A surface N atom (bonded to H and Si, and to W of the adsorbate; level with the adsorbate-free surface's top heavy atom) beside reacted WF6 (split into F5W (on N) and F (on Si)) on amorphous Si$_{3}$N$_{4}$ slab with 4.3 F/nm² and 4.3 NH/nm² on its surface (coverage 0.86 per nm²) was studied in r2SCAN+rVV10 (remark: one small patch, and a learned potential made the glass; the surface is metastable, as it has a lower form; other products may be lower), where its bonded N–H distance equals 1.02 Å, its bonded N–Si distance equals 1.75 Å and its nitrogen–tungsten bond distance to the adsorbate equals 1.94 Å.
Within r2SCAN+rVV10, an N atom (in a molecule with no bond to the surface; bonded to 2 H and N; accepting an H bond from O) of intact adsorbed tBuNHNH2 on α-cristobalite SiO$_{2}$ (101) with silanol number α$_{OH}$ = 4.9 nm⁻² (single silanols) (coverage 0.61 per nm²) is found to have a bonded N–H distance of 1.02 Å, a bonded N–N distance of 1.43 Å, a H···A contact length of the accepted hydrogen bond (D = O) of 1.74 Å and a height along the surface normal, measured from the adsorbate-free slab's topmost heavy atom of 1.2 Å.